{"formula": "gas-phase reaction (CH3)2NNH2 → CH3NCH2 + NH3", "xc": "ωB97M-V//PBE0-D3(BJ)", "remark": "not checked against measurements", "ΔH_298K of reaction [kJ/mol]": -42.8}
{"formula": "gas-phase reaction MoCl4 → MoCl3 + Cl", "xc": "r2SCAN+rVV10//PBE0-D3(BJ)", "ΔH_298K of reaction [kJ/mol]": 359.7}
{"formula": "the gas-phase reaction AlH2Br → AlHBr + H", "xc": "r2SCAN+rVV10//PBE0-D3(BJ)", "remark": "not checked against measurements", "ΔH_298K of reaction [kJ/mol]": 330.2}
{"formula": "the gas-phase reaction Ti(iBu)Cl3 → TiHCl3 + Me2C=CH2", "xc": "ωB97M-V//PBE0-D3(BJ)", "remark": "not checked against measurements", "ΔH_298K for the reaction [kJ/mol]": 125.3, "Gibbs free energy of reaction at 298 K and 1 bar [kJ/mol]": 75, "Gibbs free energy of reaction at 500 K and 1 bar [kJ/mol]": 39, "Gibbs free energy of reaction at 700 K and 1 bar [kJ/mol]": 2}
{"formula": "gas-phase reaction AlH(CH3)Br → AlH(CH3) + Br", "xc": "optB88-vdW//PBE0-D3(BJ)", "remark": "not checked against measurements", "ΔH_298K of reaction [kJ/mol]": 420.4}
{"formula": "the gas-phase ligand exchange ReF6 + Al(CH3)3 → Re(CH3)F5 + Al(CH3)2F", "xc": "ωB97M-V//ωB97X-D3(BJ)", "remark": "not checked against measurements; strong spin-orbit coupling is left out", "298 K reaction enthalpy [kJ/mol]": -109.0, "Gibbs free energy of the products relative to the reactants at 100 °C and 1 bar [kJ/mol]": -116.9, "Gibbs free energy of the products relative to the reactants at 200 °C and 1 bar [kJ/mol]": -118.9, "Gibbs free energy of the products relative to the reactants at 300 °C and 1 bar [kJ/mol]": -120.9, "Gibbs free energy of the products relative to the reactants at 400 °C and 1 bar [kJ/mol]": -122.8}
{"formula": "the gas-phase ligand exchange GaF3 + Al(CH3)3 → Ga(CH3)F2 + Al(CH3)2F", "xc": "CCSD(T)//ωB97X-D3(BJ)", "remark": "not checked against measurements", "298 K reaction enthalpy [kJ/mol]": -146.4}
{"formula": "gas-phase reaction Si2H6 → 2 SiH3", "xc": "ωB97M(2)//PBE0-D3(BJ)", "remark": "not checked against measurements", "ΔH_298K of reaction [kJ/mol]": 321.1}